First-principles data

With r²SCAN, we obtain for Sc2ZnAl (P4/mmm) ((110) in-plane biaxial strain of +3%) (remark: without LO-TO splitting) a highest optical phonon frequency at Γ of 269 cm^-1.
With HSE06, we obtain for Hf2RuAu (Fm-3m) (on the lattice of Hf2RuCu) (remark: without LO-TO splitting) a highest optical phonon frequency at Γ of 161 cm^-1.
Calculations on Li2RaGeSe4 (I-42m) with PBEsol (remark: without LO-TO splitting) yield a highest optical phonon frequency at Γ of 299 cm^-1.
Calculations on Ca2ZnNSb (P4/mmm) with PET-MAD-S 1.6 (machine-learned potential) (remark: without LO-TO splitting) yield a highest optical phonon frequency at Γ of 546 cm^-1.